At the LAK ΔSCF on r²SCAN geometries level, a Ga atom (neighbours O at 1.80, 1.81, 1.87 and 1.94 Å; nearest metal Zn at 2.84 Å) in low-density a-InGaZnO4 (ρ = 5.24 g/cm³) (no defects, quench #1) (remark: not checked against measurements; a learned potential made the glass) shows a Ga 2p core-level binding energy shift relative to the Ga average in the defect-free film of 0.22 eV.

According to PBE0-D4//rev-vdW-DF2, solid Al3(OMe)3Cl6 (molecular crystal, space group P21/c, 4 formula units per primitive cell) (remark: the same calculation in rev-vdW-DF2 missed its lab check on differences between like compounds; melting and decomposition are ignored; this method overstates metal-organics' vapor pressures, on average over tenfold) has a log10(p_vap/Pa) at 25 °C of -2.2, a log10(p_vap/Pa) at 75 °C of 0.6, a log10(p_vap/Pa) at 125 °C of 2.7, a log10(p_vap/Pa) at 175 °C of 4.3 and a subl. temp. (VP = 1 mmHg) of 383 K.

At the HISS level, an O vacancy with added 2 F near the interface of HfO2/SiO2 on Si0.75Ge0.25(001) strained to Si (in amorphous SiO2, 0.1 Å from interface 1, where SiO2 meets the top (001) surface of Si0.75Ge0.25) (remark: one site in one model; one charge is only metastable; the same calculation in HSE06 missed its lab check) shows a (+2/0) charge transition level above the VBM of Si0.75Ge0.25 of -0.76 eV and a (+1/0) charge transition level above the VBM of Si0.75Ge0.25 of -1.74 eV.

At the rev-vdW-DF2 level, the surface reaction Al(CH3)3(ads) + RuOF4(ads) → Al(CH3)3F(ads) + RuOF3(ads) on Ru(0001) (remark: this method missed its lab check; only an estimate, as no saddle converged; the top lies below the separated reactants or products) shows an ETS − EIS, with the reactants adsorbed separately as the initial state of -0.43 eV.

At the DFT-r2SCAN level, Pd5Al3 (space group Pbam) (r2SCAN structure, axes c < a < b) shows a product of bulk resistivity and electron mean free path for current along a, with constant mean free path of 20.2 ×10⁻¹⁶ Ω m², a resistivity–mean free path product for transport along b, constant-λ approximation of 17.8 ×10⁻¹⁶ Ω m², a resistivity–mean free path product for transport along c, constant-λ approximation of 15.1 ×10⁻¹⁶ Ω m² and a constant-mean-free-path ρλ (harmonic mean over the three principal axes) of 17.4 ×10⁻¹⁶ Ω m².

At the rev-vdW-DF2 level, the band of the Si-O stretch of OH bonded to Si (mixed with the bend of OH bonded to Si; motion of the slab's own bonds; 3 modes per cell) at the reacting site before the step O-H* + Mo(NtBu)2(NMe2)2 → O-Mo(NtBu)2(NMe2)* + HNMe2 on (101) surface of α-cristobalite SiO2 with 4.9 Q³ silanols/nm² (1.6 nm² surface cell) (remark: such values missed their lab check in r2SCAN+rVV10) shows an intensity-weighted average harmonic wavenumber of 882 cm-1.

According to ωB97M-V/SMD//B3LYP-D4 with no outer waters, the aqueous [Cu(C5H7O2)(H2O)4]⁺ ion (octahedral, doublet, ligand bound by 2 carbonyl O; ligand, in any protonation state: acetylacetonate) has a HOMO level of -8.964 eV, a lowest virtual orbital energy εL (possibly a diffuse state) of -0.420 eV, a ΔE_solv (continuum model) of -265.3 kJ mol⁻¹ and a μ about the COM of 4.35 D.

At the optB88-vdW//rev-vdW-DF2 level, the elementary step SiH2N(CH3)2* + * → SiHN(CH3)2* + H* on Mo(321) (remark: not checked against measurements) shows a reaction energy relative to isolated adsorbed species, without coadsorbate interactions of -0.52 eV.

At the r²SCAN+rVV10 level, an adsorbed nickel cluster of 6 atoms on clean AlN(10-10) (lowest-energy isomer identified, without surface reaction) (remark: this method missed its lab check; the program warned about an electronic state) shows an adatom detachment energy (one atom, final state an isolated adatom) of 0.77 eV.

At the DFT-PBEsol level, Sn_C in C (space group Fd-3m, no. 227) (neutral charge state) (remark: from a small supercell, whose images affect the defect strongly) shows a direction-independent on-site spring constant k of tin of 51.9 eV/Å².

At the rev-vdW-DF2//r²SCAN+rVV10 level, the reaction O-[C4H12NSi]* + WF6 → O-WF5* + [C4H12NSi]F at a full inhibitor layer of bis(dimethylamino)dimethylsilane (bound by SiMe2(NMe2)2 + H* → SiC4H12N* + C2H7N; 1.8 per nm²) on amorphous Al2O3 with 7.2 OH per nm² (1.11 nm² cell) (remark: not checked against measurements; one patch of a glass that a learned potential made; the slab has a lower form) shows an E(adsorbed products) − E(separated reactants) of -0.97 eV and a ΔE_rxn (separated reactants → separated products) of -0.51 eV.

At the DFT-r2SCAN level, Cu diffusion via vacancies in fcc Cu (path: a nearest-neighbour hop) (remark: the same calculation in PBEsol missed its lab check) shows a lowest principal value of the elastic dipole difference, saddle point minus orientation-averaged ground state (positive = expansive) of -0.4 eV, a ΔP2 (ΔP1 ≤ ΔP2 ≤ ΔP3), principal values of the saddle-point elastic dipole minus the orientation-averaged ground-state dipole, positive = expansive of 0.0 eV and a maximum eigenvalue of the elastic dipole difference P_saddle − ⟨Pgs⟩, with ⟨ ⟩ the average over orientations (positive = expansive) of 5.6 eV.

At the DFT-r2SCAN level, an In atom (bonded to 6 O; 3.54 Å from the defect) at an O vacancy (charge +2; the missing O was bonded to 1 In and 2 Ga; nearest metals Ga at 2.1 Å, In at 2.4 Å, Ga at 2.5 Å, Ga at 3.2 Å and Ga at 3.4 Å) in amorphous In-Ga-Zn-O (In:Ga:Zn = 1:2:1) (remark: such values missed their lab check, which had only other elements; a learned potential made the glass) shows a QCC C_Q for In-115 of 324 MHz and an electric field gradient asymmetry parameter of 0.79.

At the HSE06-D3(BJ)//r²SCAN+rVV10 with a ωB97M-V cluster correction level, the reaction O-H* + AlCl3 → O-AlCl2* + HCl (first ligand exchange) on OH/H-terminated Si(100)-(2×1) (one of each per dimer, all OH on the same side of the dimer row) (cell area 1.18 nm²) (remark: r2SCAN+rVV10 missed its lab check on barriers) shows an energy barrier relative to the adsorbed reactants of 1.02 eV, a transition-state energy relative to the separated reactants of -1.06 eV and a reverse activation energy relative to the adsorbed products of 0.60 eV.

According to r²SCAN+rVV10, a Cl atom (in Cl3Ge; bonded to Ge) of reacted GeCl4 (split into Cl3Ge (on Ir) and Cl (on Ir)) on bare Ir(111) (coverage 0.98 per nm²) (remark: other products may be lower) has an interatomic distance between bonded Cl and Ge atoms of 2.14 angstrom and a height above the topmost non-hydrogen atom of the adsorbate-free surface of 4.2 angstrom.

At the binary-encounter-Bethe (BEB) theory on Hartree-Fock orbitals with an ωB97M-V threshold level, gaseous TiMeCl2 (name: dichloro(methyl)titanium) (remark: not checked against measurements; Hartree-Fock's electronic state may differ from DFT's) shows a Maxwellian electron-impact ionization rate coefficient at Te = 2 eV of 2.5e-16 m³/s, a Maxwellian electron-impact ionization rate coefficient at Te = 3 eV of 2.2e-15 m³/s, a Maxwellian electron-impact ionization rate coefficient at Te = 5 eV of 1.6e-14 m³/s and a Maxwellian electron-impact ionization rate coefficient at Te = 10 eV of 8.5e-14 m³/s.